Calculated properties

At the Boltzmann equation in r2SCAN+rVV10, with Ga's mass set to 27 level, CuZn2GaTe4 [I-42m] (temperature: 300, mass of: Ga, mass: 27.0) shows an average lattice thermal conductivity at 300 K (BTE, r2SCAN) with the atomic mass of one element changed of 12.67 W m-1 K-1, a lattice thermal conductivity along the most conductive direction at 300 K (BTE, r2SCAN, atomic mass of one element changed) of 12.70 W m-1 K-1, a smallest principal component of the lattice thermal conductivity tensor at 300 K from the Boltzmann transport equation with r²SCAN and a modified mass for one element of 12.62 W m-1 K-1, a ratio of κ_ph along the most conductive direction to that along the least conductive at 300 K with one element assigned a different mass (Boltzmann transport, r²SCAN meta-GGA) of 1.01, a direction-averaged κ_L at 300 K without isotope scattering (r2SCAN phonon BTE, modified atomic mass for one element) of 13.08 W m-1 K-1 and a mean relative phonon linewidth at 300 K (BTE, r2SCAN, one element's mass changed) of 0.99 %.

At the r2SCAN meta-GGA level, Ruddlesden-Popper Sr2CoO4 (remark: the magnetic order is undecided) shows a magnetic moment per atom of 0.29 μB per atom.

At the phonons alone in r2SCAN, at 300 K level, Ni4Si [I4/m] shows a conduction-electron mean free path at 300 K calculated with r2SCAN plus any correction for spin-orbit interaction of 8.7 nm and a phonon-limited electrical resistivity at 300 K (r2SCAN, including any spin-orbit correction) of 10.28 μΩ-cm.

According to r2SCAN+rVV10, CdSiAsP [I212121] has a density ρ of 4.58 g/cm^3, a formation energy ΔE_cp relative to the most competing phases of 6 meV/atom and a crystal binding energy relative to isolated atoms of 3.42 eV per atom.

At the r2SCAN+U level, BeGeN2 [Pna21] shows a heat of formation of -0.76 eV per atom.

According to r2SCAN+rVV10 with the gap of HSE06, with independent particles, Ba2PdO3 [Immm] has a thin-film extinction coefficient (k) at λ = 248 nm of 0.54 and a refractive index n of the film at 248 nm of 2.40.

At the GGA-PBEsol level, Pb3CrO6 [Cmc21] shows a volume per atom of 17.0 Å³ per atom.

At the HSE06 hybrid DFT level, MgZn3O4 [Cm] shows a magnetic moment per atom of 0.00 μB per atom.